Computed values

With HSE06 on r²SCAN geometries, we obtain for an O atom (bonded to 2 In and 1 Ga; 2.68 Å from the defect) at interstitial H (charge -1; as a hydroxyl; nearest metals Zn at 2.5 Å, Zn at 2.5 Å, In at 2.7 Å, Ga at 2.7 Å and Zn at 3.2 Å) in a-In–Ga–Zn–O with cation ratio In:Ga:Zn = 2:1:3 (remark: such values missed their lab check; a learned potential made the glass; it may ionize in a larger cell; metals trap two of the electrons, and in HSE06 such forms are almost never as stable as charge +1) a quadrupole coupling C_Q of ¹⁷O of 4.91 MHz.
Calculations on near-interfacial V_O in an amorphous Al2O3/SiO2 bilayer, both layers amorphous (1.7 angstroms inside the SiO2 (amorphous) from interface 1) with DFT-HSE06 (remark: one site in one model; shallow levels aren't counted) yield a stable charge with the Fermi level at the VBM of amorphous Al2O3 of 2 e and a stable charge with the Fermi level at the CBM of amorphous Al2O3 of 0.00 e.
Calculations on Zn at the Al position neighboring Si at the Al position in wurtzite AlN (+1 charge state, S = 1/2, symmetry close to C1) with PBEsol on HSE06 geometries yield a net spin on all the Al atoms of 0.02 electrons, a net spin on all the N atoms of 0.92 electrons, a net spin on all the Si atoms of 0.00 electrons and a net spin on all the Zn atoms of 0.06 electrons.
With rev-vdW-DF2, we obtain for AlCl4 on the Al-terminated (10-11) surface of Ni2Al3 (remark: some starts fell apart, so it may be short-lived) a shortest bond from adsorbate Al to surface Al of 2.68 Å, a shortest bond from adsorbate Cl to surface Al of 2.28 Å and a longest Al-Cl bond length within the adsorbate of 2.59 Å.
Calculations on the reaction Cu(hfac)(vtms)(g) + 1/2 N2H4(g) → Cu(s) + Hhfac(g) + vtms(g) + 1/2 NHNH(g) (Hhfac: hexafluoroacetylacetone (enol), hfac: hexafluoroacetylacetonate, vtms: vinyltrimethylsilane, SiC5H12) with optB88-vdW//rev-vdW-DF2 (remark: this method missed its lab check, putting depositions too far uphill) yield an electronic reaction energy of 0.72 eV, a reaction free energy with each gas at 1 bar (200 °C) of -0.24 eV, a reaction free energy with each gas at 1 bar (300 °C) of -0.42 eV and a reaction free energy with each gas at 1 bar (400 °C) of -0.60 eV.
With r²SCAN molecular dynamics, we obtain for one impact of a neutral 25 eV He atom on uncovered W(100) substrate (incidence: normal, impact parameters: 1.45 Å (first-layer W) and 1.35 Å (W, 1.5 Å deep), slab temperature: 0 K, depth origin: topmost host atom, positive downward) (remark: one trajectory, not a mean) a distance from the projectile to its nearest atom (at 0.4 fs) of 3.49 Å, a distance from the projectile to its nearest atom (at 2.2 fs) of 2.91 Å, a distance from the projectile to its nearest atom (at 4.1 fs) of 2.37 Å, a distance from the projectile to its nearest atom (at 6 fs) of 1.89 Å, a distance from the projectile to its nearest atom (at 8 fs) of 1.56 Å and a distance from the projectile to its nearest atom (at 10 fs) of 1.51 Å.
With transition-state theory on RPBE//r²SCAN+rVV10, we obtain for the etch step *AsH + HBr(g) → Br (on 1 In) + *AsH-H (HBr splitting its H-Br bond; once the site has reacted with 1 HBr) on bare In0.5Ga0.5As(110) (1.46 nm² cell) (remark: not checked against measurements; a barrierless path may exist; a lower path may exist; the alloy is an ordered stand-in) a log10 of the rate of crossing the barrier in s⁻¹ (from the gas at 1 Torr, per free site, 250 °C) of -2.7, a log10 of the rate of crossing the barrier in s⁻¹ (from the gas at 1 Torr, per free site, 600 °C) of -0.2 and a log10 of the rate constant of crossing the barrier in s⁻¹ (from the adsorbed state, 25 °C) of 0.8.
With ωB97X-D3(BJ), we obtain for the gas-phase protolysis MoO2(acac)2 + HCOOH → MoO2(HCOO)(acac) + Hacac (Hacac: acetylacetone (enol), acac: acetylacetonate) a Mo-O distance (new bond in the first product) of 2.05 Å, a Mo-O Mayer bond order (new bond in the first product) of 0.95, a Hirshfeld charge on the Mo in the first product of 0.95 e, a H-O distance (new bond in the second product) of 1.01 Å and a H-O Mayer bond order (new bond in the second product) of 0.86.
Calculations on a substitutional Zn impurity neighboring a substitutional Bi impurity in diamond cubic Si [Fd-3m] (charge 0, spin 1/2, about Cs symmetry, nucleus: Si with 3 Si at 2.33 to 2.35 Å and 1 Bi at 2.63 Å, 6.25 Å from the atom with the most spin) with r²SCAN on HSE06 geometries (remark: probably depends on the cell's size) yield a net spin on the atom (in its Voronoi cell) of 0.024 electrons.
With DFT-r2SCAN, we obtain for F replacing O in the TaN(001) / a-SiO2 / TaN(001) stack with 4.0 O atoms per nm² in excess (N = 8.0×10¹³ cm⁻², a-SiO2 site coordinated to 2 Si, 9.2 Å from the electrode's outermost plane at interface 1) (remark: one site in one model) a charge state at the electrode's Fermi level of 1 e, a number of Bader electrons that the electrode gains from the defect of 0.43, a Bader charge of the F atom of -0.90 e and a length of the F atom's shortest bond, to Si of 1.710 Å.
With G0W0@r²SCAN + r²SCAN+rVV10 relaxation energies, we obtain for Ir at the Mo position in 3R-MoS2 (remark: spin-orbit coupling matters here, and is left out; less sure for a partly filled d or f shell; not converged with the cell's size; not checked against measurements) a transition level above valence band (+1/0) of 0.46 eV and a transition level above valence band (0/-1) of 0.74 eV.
Calculations on a pair of substitutional molybdenum (replacing ruthenium) and interstitial nitrogen atoms in Ru [P63/mmc] (3.63 Å pair in a 96-site cell, 2 host atoms common to both first shells, N–Ru coordination number 6) with RPBE on rescaled r²SCAN geometries (remark: not checked against measurements; may not be converged with the k-mesh) yield a binding energy (positive if they attract) of 0.027 eV.
Calculations on Y at the Ge position in alpha-quartz GeO2 (charge 0, spin 1/2, about C1 symmetry, nucleus: Y with 6 O at 2.04 to 3.05 Å, part of the defect, 2.48 Å from the atom with the most spin) with r²SCAN on HSE06 geometries (remark: a lower, rearranged state exists; the isotropic part lacks core polarization) yield an isotropic ⁸⁹Y hyperfine coupling a of 5.38 MHz and an axial ⁸⁹Y hyperfine coupling b (A∥ = a + 2b) of 0.12 MHz.
Calculations on Mn at the Ti position in tetragonal O3SrTi (net spin moment: 4 μB for charge -1, 5 μB for charge -2) with HISS (remark: the carrier changes its orbital on the way; depends on the cell's size; may include a distortion of the host itself; from an extrapolated curve; such barriers missed their lab check, and real ones can be far lower) yield a classical capture barrier from the configuration-coordinate curves (hole capture at charge -2) of 0.43 eV.
Calculations on the aqueous cleavage of the Si-O bond of Si(OH)3-OSi(CH3)3 (a cluster model of a silylated oxide or low-k film) by HF (3 further explicit waters, etchant at 1 mol/L, associative path) with r²SCAN-D4/SMD//B3LYP-D4 (remark: this method missed its lab check; in ωB97M-V/SMD it lies below a neighboring minimum, so is no barrier from that side) yield a Gibbs energy of the second transition state relative to the separated reactants (H transfer, 25 °C) of 37.4 kJ/mol.
With LAK on r²SCAN geometries, we obtain for an O atom (bonded to 3 In at 2.08 to 2.18 Å) in amorphous In-Ga-O with In:Ga = 2:1 (defect-free quenched configuration #7) (remark: such values missed their lab check; a learned potential made the glass) a quadrupole coupling C_Q of ¹⁷O of 2.34 MHz.
Calculations on polar Pca2₁ ZrO2 with cation-site Sc and anion-site Cl fractions of 6.25% and 3.12% respectively (zero pressure, one Zr30Sc2O62Cl2 SQS) with DFT (LDA) (remark: not checked against measurements) yield a lattice constant a of 5.237 Å, a lattice constant b of 5.040 Å and a lattice constant c of 5.050 Å.
Calculations on Ca on Hf's site next to Nb on Hf's site in monoclinic HfO2 [P21/c] (charge 0, spin 1/2, about C1 symmetry, nucleus: O with 3 Hf at 2.04 to 2.19 Å, 2.79 Å from the atom with the most spin) with PBEsol on HSE06 geometries (remark: this charge is never the stable one; the sign means little, as η is near 1) yield a quadrupole coupling eQVzz/h of ¹⁷O of 1.16 MHz.
With r²SCAN+rVV10 on r²SCAN geometries, we obtain for W_i in amorphous LaAlO3 (charge +1, Fermi level at the gap centre, ⟨lowest-energy site⟩ averaged over the simulation cells) (remark: not checked against measurements; a learned potential made the glass) a solution energy (against bulk W) of 3.70 eV and a solution energy (against a free W atom) of -4.65 eV.
Calculations on the reaction Zr-O + NH3 → Zr-NH2 + H-O of one molecule with one Zr-O bond in a-Zr2Al2O7 (for one 2.17 Å bond chosen as representative, with 8 O around the Zr under attack and 1 Al plus 2 Zr around the leaving O, at 97° and 112° to the bond) with rev-vdW-DF2 on r²SCAN+rVV10 geometries (remark: the same calculation in r2SCAN+rVV10 missed its lab check on reaction energies; a learned potential made the glass; other bonds change too; the search is unsure in glasses with a metal; the attacked bond doesn't fully break) yield a reaction energy (from the free gas and the empty glass, negative if favourable) of 2.69 eV.
Calculations on a Zn atom (bonded to 4 O at 1.94 to 2.05 Å) (the lower in coupling of 2 such) in amorphous In-Ga-Zn oxide (In:Ga:Zn = 1:3:6) (defect-free, quenched sample 7) with LAK on r²SCAN geometries (remark: such values missed their lab check; a learned potential made the glass) yield a quadrupole coupling C_Q of ⁶⁷Zn of 9.4 MHz.
Calculations on antipolar orthorhombic (Pbca) HfO2 with La on 6.25% of the cation sites and compensating vacancies on 1.56% of the O sites (clamped to the polar phase's (001) plane at 0% biaxial strain, in its own lowest orientation, one quasi-random Hf30La2O63 cell) with r²SCAN+rVV10 yield a volume per cation site of 33.71 Å³ and a mean in-plane stress (positive if tensile) of 1.7 GPa.
Calculations on the reaction Ge-S + H2 → Ge-H + H-S of one molecule with one Ge-S bond in a-GeS2 (attack at the Ge of one GeS4 unit, 2.26 Å bond taken as typical, leaving S shared by 2 Ge with a bridging angle of 83°) with PBE0-D3(BJ) on r²SCAN+rVV10 geometries (remark: a learned potential made the glass) yield a computed gap of the cell at Γ (before the molecule comes) of 3.29 eV, a computed gap of the cell at Γ (with the molecule beside it, before it reacts) of 3.27 eV, a computed gap of the cell at Γ (at the transition state) of 2.75 eV and a computed gap of the cell at Γ (in the product) of 3.26 eV.
Calculations on Ti at the Ga position neighboring Ca at the Ga position in β-Ga2O3 [C2/m] (charge +1, spin 1/2, on the Ga site with 6 O at a mean 2.00 Å and the Ga site with 6 O at a mean 2.00 Å, about C1 symmetry, nucleus: O with 3 Ga at 1.84 to 1.97 Å, 2.79 Å from the atom with the most spin) with DFT-HSE06 yield a net p spin on the atom (in its PAW sphere) of 0.056 electrons.